First-principles data

Task: estimate the DFT (PBEsol) result for Sr$_2$SbI (R-3m) (remark: doubtful).
Answer: total (electronic + ionic) dielectric constant 12.9

Q: What does hybrid DFT (HSE06) give for NaAlI4 (I-4)?
A: The computed E$_g$^dir is 4.966 eV.

Task: estimate the DFT (PBEsol) result for ZrAuCd$_4$ (P6/mmm) (at the lattice parameters of ZrAuZn$_4$).
Answer: lowest optical phonon frequency at Γ (imaginary shown as negative) -71.12 cm^-1

Task: estimate the DFT (LDA) result for TaRu3 (I4/mmm).
Answer: near-Fermi-level density of states (DOS, window half-width ≈ 0.2 eV) 1.042 states/eV per atom and average band velocity magnitude at E$_F$ 4.480 10⁵ m/s

Task: estimate the PET-MAD-S 1.6 (machine-learned potential) result for BGa$_3$P$_3$Sb (P3m1).
Answer: B$_0$ 79 GPa

Q: What does WC give for Na$_2$YBiTe$_4$ (P2/m) (+2% equibiaxial strain in (100))?
A: The volume is 32.4 Å3/atom.

Task: estimate the OFR2 result for Ta$_4$Mo (R-3m) (+2.25% uniaxial strain parallel to [11-20]).
Answer: volume 17.4 Å3/atom

Task: estimate the DFT (PBEsol) result for BeZn$_3$Te$_4$ (P-43m) (+3% equibiaxial strain in (001)).
Answer: volume 27.1 Å3/atom